Calculated properties

crystal	symmetry	method	volume [Å^3/atom]
tetragonal Y2HfGa2 intermetallic	P4/mbm, tetragonal	PET-OMAD-S (machine-learned potential)	23